Computed values

Task: estimate the HSE06 result for the (C_O–F_O) defect complex in polar orthorhombic HfO2 (space group No. 29) (charge +2, spin 1/2, on the O site with 3 Hf at a mean 2.10 Å and the O site with 3 Hf at a mean 2.10 Å, about C1 symmetry, nucleus: O with 4 Hf at 2.12 to 2.23 Å, 4.61 Å from the atom with the most spin) (remark: the electron may be partly the host's own).
Answer: net p spin on the atom (in its PAW sphere) 0.007 electrons

Q: What does HSE06 give for the (B_Al–Ca_Al) defect complex in AlN (charge +1, spin 1, about C1 symmetry, nucleus: N with 3 Al at 1.90 to 1.92 Å and 1 Ca at 2.25 Å, 3.15 Å from the atom with the most spin)?
A: The net p spin on the atom (in its PAW sphere) is 0.488 electrons.